Simulation summary

| formula | symmetry | case | method | remark | result |
|---|---|---|---|---|---|
| rhombohedral AuAg12Sn6 | #148 | neutral interstitial O, 38-atom cell | DFT-r2SCAN | - | largest shift of a host atom 0.384 Å |
| trigonal ordered Ga0.5Al0.5P | #156 | Pb atom occupying an Al lattice site (site 3 of 4), 1 in 16 | WC | doubtful: the moment doesn't fit the electron count, so bands are partly filled on this k-mesh | net spin moment of the cell 0.555 μB; largest spin moment on one atom 0.064 μB |
| monoclinic Zr2Nb2C3(001) surface | #12 | 16.0 Å film | DFT-r2SCAN | - | work function 3.59 eV |
| tetragonal TaW6 | #139 | - | EAM (force field) | - | bulk modulus 289 GPa |